Calculated properties

r²SCAN+rVV10 gives the band of the umbrella of SiH3 bonded to Sn (one mode per cell) at the reacting site after the step SiH4(g) → SiH3* + H* (at the two atoms of one dimer (bare Si and bare Sn)) on clean, 2×1-reconstructed (001) face of silicon (simulation cell of 2.4 nm²) (remark: not checked against measurements; this method's intensities are noisy on Si and Ge, and weak ones by twofold or more; the product may have lower forms) an infrared intensity I⊥ (per cell, field perpendicular to the surface plane) of 150 km/mol. DFT-PBEsol gives the band of the O-H stretch of OH bonded to Hf (one mode per cell) at the reacting site after the step Hf-O-H* + HfCl4 → Hf-O-HfCl3* + HCl (earlier: HfCl4 binds at O-H and loses Cl as HCl, then H2O replaces the grafted group's Cl with OH, releasing HCl (three times)) on α-cristobalite SiO₂(101) surface with 4.9 single silanol groups per nm² (simulation cell of 1.6 nm²) (remark: not checked against measurements; the product may have lower forms; rough, from few k-points) an IIR per cell (in-plane, x + y) of 160 km/mol. r²SCAN+rVV10 gives the band of the Ge-H stretch of GeH bonded to Ge and two Si (one mode per cell) at the reacting site after the step Si-H* + MoO2Cl2 → Si-MoO2Cl* + HCl on hydrogen-terminated Si₀.₅Ge₀.₅(100) (2×1 reconstruction, one hydrogen atom at each end of every dimer) (simulation cell of 1.2 nm²) (remark: not checked against measurements; this method's intensities are noisy on Si and Ge, and weak ones by twofold or more; one random arrangement of the alloy; the product may have lower forms) an infrared intensity I⊥ (per cell, field perpendicular to the surface plane) of 13 km/mol. r²SCAN+rVV10 predicts that the band of the antisymmetric deformation of CH3 bonded to N (mixed with the antisymmetric deformation of CH3 bonded to Si; 4 modes per cell) at the reacting site after the step SiMe3(NMe2) → SiMe3* + NMe2* on bare α-Al2O3(0001) (1.4 nm² cell) (remark: not checked against measurements; the product may have lower forms) has an infrared intensity I⊥ (per cell, field perpendicular to the surface plane) of 7.7 km/mol. DFT-PBEsol predicts that the band of the antisymmetric N-H stretch of NH2 bonded to Si (one mode per cell) at the reacting site before the step N-HfCl3* + NH3 → N-HfCl2(NH2)* + HCl (earlier: HfCl4 binds at N-H and loses Cl as HCl) on (0001) surface of β-Si₃N₄ bearing 6.0 NH₂ and 6.0 NH per square nanometer (simulation cell of 1.5 nm²) (remark: not checked against measurements) has an infrared intensity I⊥ (per cell, field perpendicular to the surface plane) of 2.6 km/mol. r²SCAN+rVV10 predicts that the band of the rock of SiH2 bonded to two Ge (one mode per cell) at the reacting site before the step Cl* + H* → HCl(g) (with both atoms from the first of two neighbouring top atoms that aren't dimerised (SiH-Cl and SiH-H); each site atom also has an outer H) on otherwise H-covered Ge(001)-2×1, with its top layer of Si (simulation cell of 2.6 nm²) (remark: not checked against measurements; this method's intensities are noisy on Si and Ge, and weak ones by twofold or more) has an infrared intensity I⊥ (per cell, field perpendicular to the surface plane) of 0.4 km/mol. rev-vdW-DF2 predicts that the band of the torsion of OH bonded to Hf (mixed with the Hf-O stretch of OH bonded to Hf; 4 modes per cell) at the reacting site before the step O-H* + HfI4 → O-HfI3* + HI on hydroxylated monoclinic HfO2(-111), with 2.3 terminal OH and 2.3 bridging OH per nm² (1.3 nm² cell) (remark: not checked against measurements; less sure, as it couples to atoms that were held) has an infrared intensity I⊥ (per cell, field perpendicular to the surface plane) of 70 km/mol. DFT-PBEsol predicts that the band of the bend of CH bonded to three Si (2 modes per cell) at the reacting site before the step H* + H* → H2(g) (at an atom of a step's edge and the lower terrace's nearest (C-H and Si-H); with very narrow terraces) on H-covered (0001) surface of 4H-SiC with steps one bilayer high (simulation cell of 2.6 nm²) (remark: not checked against measurements) has an infrared intensity I⊥ (per cell, field perpendicular to the surface plane) of 12 km/mol.